Simulation summary

lithia in P4<sub>2</sub>/mnm
functional: DFT (LDA)
calculated lowest direct bandgap: 3.472 eV